Computed values

- TiCuNiAl intermetallic in P4mm: LDA (remark: doubtful: it includes the strain energy of another functional's geometry) E_f -0.4 eV atom⁻¹
- SrFeO₂ (strontium iron oxide) in P4/mmm: PBEsol E_f -2.0 eV atom⁻¹
- ClLiNNb in P6̄m2: r2SCAN+rVV10 (remark: doubtful: it includes the strain energy of another functional's geometry) E_f -1.0 eV atom⁻¹
- CuAu-ordered GaInSb₂: PBEsol (remark: doubtful: it includes the strain energy of another functional's geometry) E_f -0.1 eV atom⁻¹